Simulation summary

According to PET-OMAD-S (machine-learned potential), the (1 1 0) facet of CuRh4Zr5 [P4/mmm] (9.3 Å slab) has a surface energy of 1.49 J/m^2.
At the optB88-vdW level, the (001) surface of BaPt4In6 [I-42m] (5.0 Å film) shows a density of states within about 0.2 eV of the Fermi energy of 0.659 states/eV per atom.